First-principles data

Task: estimate the rev-vdW-DF2 result for CsKNa2SeTe in #99 (remark: doubtful: it includes the strain energy of another functional's geometry).
Answer: energy of mixing from K2Na2SeTe and Cs2Na2SeTe in the P4mm structure 8.322 meV/atom